{"compound": "apatite-type Pb5(PO4)3F", "method": "r2SCAN meta-GGA", "ab-plane effective electron mass [mₑ]": 1.7, "electron effective mass along c [mₑ]": 1.3}
{"compound": "cryolite-type sodium hexafluorogallate", "method": "r2SCAN meta-GGA", "electron effective mass for density of states calculations [mₑ]": 0.57, "CB effective density of states at 300 K [per cm³]": 1.1e+19, "energy of the next conduction band above the lowest one [eV]": 2.03, "hole mass [mₑ]": 37, "valence band DOS mass [mₑ]": 30, "hole effective density of states (Nv) at 300 K [per cm³]": 4.1e+21}